DFT results

crystal & space group & method & result \\
\hline
orthorhombic As$_3$Ba$_3$Ga & Pnma & r2SCAN + spin-orbit coupling & spin splitting ΔE$_{VB}$ 0.00 meV; valence-band spin-splitting coefficient α 0.00 eV Å; spin splitting of the conduction band 0.00 meV; conduction-band spin-splitting coefficient α 0.00 eV Å \\
monoclinic Mg$_3$Se$_2$Te & Cc & r2SCAN + spin-orbit coupling & spin splitting ΔE$_{VB}$ 0.00 meV; spin splitting of the conduction band 0.00 meV \\
tetragonal CsI$_4$InSn & I4mm & r2SCAN + spin-orbit coupling & spin splitting ΔE$_{VB}$ 11 meV; spin splitting of the conduction band 10 meV; conduction-band spin-splitting coefficient α 0.75 eV Å \\
C10H18P2Sn & C2/c & r2SCAN + spin-orbit coupling & spin splitting ΔE$_{VB}$ 0.00 meV; valence-band spin-splitting coefficient α 0.00 eV Å; spin splitting of the conduction band 0.00 meV; conduction-band spin-splitting coefficient α 0.00 eV Å \\